| Compound | Space group | Case | Method | Remark | Result |
|---|---|---|---|---|---|
| Ti2V4O9 | C2/c, no. 15 | - | r2SCAN+U+rVV10 | - | atomic volume 10 A^3/atom |
| Si2BAs(01-12) surface | R3m, no. 160 | - | r2SCAN+rVV10 | may be polar | surface energy 1.3 J/m^2 |
| Fe5Pt4(105) surface | I4/mmm, no. 139 | - | r2SCAN | - | work function 4.6 eV |
| CuAlSnS4 | Imma, no. 74 | - | an optimally tuned hybrid (PBE-based) | - | tuned percentage of short-range HF exchange 26.8 %; position variance ⟨r²⟩ − ⟨r⟩² of the tuning Wannier function 2.14 Å² |
| Ba3ThRu2O9 | C2/c | - | r2SCAN | - | compression modulus 127 GPa |
| Mn2O(BO3) | P2_1/c, no. 14 | (011) facet, on: cation | r2SCAN+U | - | CO adsorption energy at a metal or metalloid cation site -0.39 eV |
| RbAg2SbS4 | P3_221, no. 154 | - | DD-RSH-CAM with spin-orbit coupling | - | offset of the lowest direct gap above the band gap calculated with DD-RSH-CAM 0.13 eV |
| Dy4SnTe3 | I4/mmm | - | r2SCAN | - | ρ 8.16 g cm⁻³; formation energy with respect to competing phases -1 meV atom⁻¹; N(E_F) 0.38 per eV per atom |
| Mg2PdCu3(11-26) surface | R-3m, no. 166 | - | r2SCAN | - | work function 3.9 eV |
| LaGaBi2 | P6/mmm, no. 191 | - | r2SCAN+rVV10 | - | average vacancy-set energy 1.15 eV |
| BiGeTe3 | R-3 | - | HSE06 | - | atomic volume 36 A^3/atom |
| CaZrN2 | R-3m, no. 166 | start: r²SCAN | GW (G0W0 from r2SCAN) | - | calculated E_g 1.5 eV |
| MgIn2S4 | P4122 | (110) surface | r2SCAN+rVV10 | about 0.7 eV less on a face of like energy | ionisation potential from a semi-local functional 6.82 eV; semilocal electron affinity χ = E_vac − E_C 5.20 eV |
| Hf3Si | P42/n | (130) surface | r2SCAN | - | surface energy 2.1 J/m^2 |
| Cu3AlSe4(112) surface | I-42m, no. 121 | - | r2SCAN+rVV10 | - | surface energy 0.6 J/m^2 |
| CaZnO2 | Pnma | - | r2SCAN | - | net spin moment 0.0 μB per atom |
| Th5PSe4 | I4/mmm, no. 139 | - | r2SCAN+rVV10 | - | enthalpy of formation -1.8 eV per atom |
| Ag2CuAsS4 | I-42m, no. 121 | - | HSE06 | - | calculated E_g 1.3 eV |
| Ti3O | P-31c, no. 163 | - | r2SCAN | - | enthalpy of formation -1.5 eV per atom |
| Zr35N40S | P1, no. 1 | no spin | r2SCAN | - | ρ 6.56 g cm⁻³; cohesive energy 7.00 eV per atom; N(E_F) 0.216 per eV per atom |
| In2TeSe4 | P1, no. 1 | no spin | r2SCAN | - | atomic volume 32 A^3/atom |
| V2Cu3Sb4 | P6_3/mmc, no. 194 | - | r2SCAN | - | enthalpy of formation -0.1 eV per atom |
| Hf5Sn3(10-10) surface | P6_3/mcm, no. 193 | - | r2SCAN | - | surface energy 1.6 J/m^2 |
| NaNi3O5 | P2_1/m, no. 11 | - | r2SCAN | - | atomic volume 9 A^3/atom |